DFT (r2SCAN) predicts that the niobium silicide NbSi (space group Pnma) has a volume per atom of 15.4 Å^3/atom.